Computed values

We ran transition-state theory on RPBE with r²SCAN+rVV10's prefactor on a single Fe adatom on Cu(111) (remark: the same calculation in r2SCAN+rVV10 missed its lab check on barriers; only a scale, as the barrier is under 3 kT) and found that its rate per path of hopping in the easiest direction (25 °C) is 3.1e+11 s⁻¹, its rate per path of hopping in the easiest direction (100 °C) is 4.6e+11 s⁻¹, its rate per path of hopping in the easiest direction (250 °C) is 7.1e+11 s⁻¹ and its rate per path of hopping in the easiest direction (400 °C) is 9.1e+11 s⁻¹.